Calculated properties

| Formula | Symmetry | Case | Functional | Remark | Result |
|---|---|---|---|---|---|
| Li2HgBr4 | P-42m | neutral Li vacancy, 28-atom cell | r2SCAN meta-GGA | - | mean radial displacement of the defect's first coordination shell (positive outward) -0.173 Å; maximum atomic displacement in the host lattice 0.218 Å |
| orthorhombic ScPdP | Pnma | - | r2SCAN+SOC | doubtful: it includes the strain energy of another functional's geometry | formation energy -1.35 eV per atom |
| trirutile LiNbWO6 | - | - | sX-LDA | - | computed minimum vertical band gap 3.752 eV |
| orthorhombic Zn2HfO4 | Pbam | - | TASK | - | directionally averaged hole effective mass (harmonic mean) 1.503 m₀ |
| PtPd4 | I4/m | (110) surface, 4.3 Å film | DFT (PBEsol) | - | surface energy γ 2.06 J/m^2 |
| AgAu2Sn | Cmc21 | - | DFT (PBEsol) | - | formation energy -0.03 eV per atom |
| (100)-oriented tetragonal BaAl2S4 surface | P4/nbm | 3.8 Å thin film | r2SCAN+SOC | - | electron affinity χ 2.57 eV |
| (100)-oriented tetragonal Ti2TaSi2 surface | P4/mbm | 10.0 Å thin film | PET-MAD-S 1.6 (machine-learned potential) | - | surface energy γ 2.79 J/m^2 |
| hexagonal CaRh6Ge3Sb | P-6m2 | - | DFT (PBEsol) | - | mean density of states in a window of roughly ±0.4 eV centred on E_F 0.400 states/eV per atom |
| hexagonal CsRbMn2Br6 | P-6m2 | - | WC | not the ground state | V/N 30.7 Å^3/atom |
| CsBiO2 | C2/c | - | WC | - | computed width of the largest electronic gap close to E_F 2.373 eV; computed HOMO-LUMO gap 2.373 eV |
| Sc2CuGa2 | P4/mbm | - | HSE06 hybrid DFT | - | mean density of states in a window of roughly ±0.2 eV centred on E_F 0.483 states/eV per atom |
| monoclinic BiRhBr6 | C2 | 2D sheet, thickness of 3 layers | TM | doubtful | directionally averaged hole effective mass (harmonic mean) 3.068 m₀ |
| (110)-oriented cubic IrPdCuGa surface | F-43m | 10.6 Å thin film | r2SCAN+SOC | - | mean density of states in a window of roughly ±0.2 eV centred on E_F 0.520 states/eV per atom |
| (001)-oriented orthorhombic Sc6Ru5Sn surface | Immm | 20.3 Å thin film | r2SCAN+D3(BJ) | - | mean density of states in a window of roughly ±0.2 eV centred on E_F 0.621 states/eV per atom |
| (100)-oriented tetragonal MgSc2Pt2 surface | P4/mbm | 14.9 Å thin film | r2SCAN meta-GGA | doubtful | mean density of states in a window of roughly ±0.2 eV centred on E_F 0.775 states/eV per atom |